Simulation summary

| crystal | space group | method | remark | ΔH_f [eV atom⁻¹] | experiment |
|---|---|---|---|---|---|
| SnSi9 | I-4 | PET-OMat-S (machine-learned potential) | - | 0.04 | - |
| ordered GaP0.5As0.5 | R3m | PBEsol | - | -0.35 | - |
| Pb8C7Ge | P3m1 | rev-vdW-DF2 | - | 1.35 | - |
| SnTiSr2O6 | I4/m | SCAN | doubtful: it includes the strain energy of another functional's geometry | -3.02 | - |
| Sc3Al2N5 | Immm | PBEsol | - | -1.73 | - |
| PbGe5 | I-4m2 | PBE | doubtful: it includes the strain energy of another functional's geometry | 0.13 | - |
| rock salt BaO | Fm-3m | PBE | - | -2.56 | formation enthalpy -553.5 kJ/mol (NaCl type, 298 K) |
| ordered IrGe0.5Si0.5 | Pmn21 | PET-OMat-S (machine-learned potential) | - | -0.49 | - |
| ordered Mg0.4Cd0.6O | R3m | PBE | - | -1.65 | - |
| BiCu2InO4 | P2/m | PBE | - | -1.00 | - |
| AlGaInN3 | Cm | PET-OMat-S (machine-learned potential) | - | -0.58 | - |
| BeF2 | P6222 | PBEsol | doubtful: it includes the strain energy of another functional's geometry | -3.26 | BeF2 (phase not stated): formation enthalpy -1027.4 kJ/mol (298 K) |